First-principles data

compound, symmetry, case, method, remark, result
TaW2Co2, I4/mmm, -, MACE-MPA-0 (machine-learned potential), -, formation energy from the elements 0.09 eV/atom
AgVO2F2, #11, -, r2SCAN meta-GGA, -, "computed band gap on the k-point mesh, which may exceed the true gap (0 if below 0.1 eV) 1.12 eV"
Zn2STe, P-4m2, -0.75% biaxial strain in the (110) plane, PET-OMAD-S (machine-learned potential), -, ΔE vs. the undeformed cell 0.644 meV per atom; avg. in-plane stress (+ = tension) -0.590 GPa
Sr2NbSnO6, #123, -, DFT (PBE), -, average volume per atom 14.2 Å³/atom
LaRu3Si2, #191, +1.2% equibiaxial strain in (0001), DFT-LDA, -, electronic density of states near the Fermi level (within about 0.2 eV) 0.892 states/eV per atom
Zr2CoCuSn2, #156, -, DFT (PBEsol), doubtful, electronic density of states near the Fermi level (within about 0.2 eV) 0.153 states/eV per atom
2H-aluminium nitride, -, uniaxial strain ε = +2.4% along [11-20], MEAM (force field), -, ΔE vs. the undeformed cell 2.243 meV per atom; longitudinal stress in uniaxial tension (+) or compression (−) 2.272 GPa
Y2GeSnO7, Cm, "-2.25% biaxial strain in the (010) plane, other dimensions held", optB88-vdW, doubtful, m_h* (harmonic average over directions) 3.089 mₑ
InGa2AlSb4, #8, -, DFT (PBEsol), -, average volume per atom 30.1 Å³/atom
In2PAs, P-4m2, -2% uniaxial strain along [001], GFN1-xTB (tight binding), -, average volume per atom 27.1 Å³/atom
lanthanum lutetium oxide (LaLuO3), #156, -2% equibiaxial strain in (0001), r2SCAN meta-GGA, -, average volume per atom 14.3 Å³/atom
Mg2ZnO3, P-3m1, +0.8% uniaxial strain along [1-100], rigid-ion Morse (force field), -, average volume per atom 9.4 Å³/atom
MgCdZnS3, P3m1, +2.4% biaxial strain in the (0001) plane, DFT (PBEsol), -, electron effective mass m* 0.16 mₑ
Ba2TiSnO6, #99, -1% equibiaxial strain in (001), PET-MAD-S 1.6 (machine-learned potential), -, average volume per atom 13.4 Å³/atom
SrMnF4, I4/mcm, -, DFT (PBE), doubtful: the cell is unstable against strain in DFT, elastic modulus C11 89.21 GPa; elastic modulus C12 32.44 GPa; elastic modulus C13 38.59 GPa; elastic modulus C33 118.8 GPa; elastic modulus C44 -19.80 GPa
Zr2VRe3, P63/mmc, -, DFT (PBE), -, maximum site-projected spin moment 0.000 μB